Crystal; Space group; System; Method; Surface energy per unit area [J/m²]
(211)-oriented Pd5CuSe8 surface; F-43m; -; DFT (r2SCAN); 0.57
Han purple (CuBaSi2O6); I4/mmm; (001) slab; DFT (r2SCAN); 0.60
(0001)-oriented InSiS3 surface; P-31m; -; r²SCAN+rVV10; 0.13
(001)-oriented CaRb2F4 surface; I4/mmm; -; DFT (r2SCAN); 0.23